## NaLiClBr in R3m, at 1.5 GPa
HSE06@PBE results
calculated band gap: 5.77 eV

## W2SSeTe2 in P3m1, at 0.5 GPa
GW (G0W0@PBE) results
calculated band gap: 1.00 eV

## SnGeBi4Te8, sheet, -1% uniaxial strain in its plane, at right angles to a shortest lattice vector
DFT (PBEsol) results
remark: doubtful: the k-points may have missed a band edge, or a crossing of bands
calculated band gap: 0.22 eV

## Sn<sub>3</sub>Se<sub>2</sub>Te in No. 164, -1.5% biaxial strain in the (0001) plane
HSE06 hybrid DFT results
calculated band gap: 0.00 eV

## cubic perovskite CaHfO3 in Pm-3m
GW (G0W0@PBE) results
calculated band gap: 5.06 eV

## SnO (tin monoxide), 2D form, +1.5% uniaxial strain in its plane, at right angles to a shortest lattice vector
PBE+SOC results
calculated band gap: 3.00 eV

## HfSn<sub>2</sub>N<sub>4</sub> in No. 11, at 5 GPa
DFT (PBE) results
calculated band gap: 1.05 eV

## ScInSe<sub>2</sub>Te in No. 160
r²SCAN+rVV10 results
calculated band gap: 0.44 eV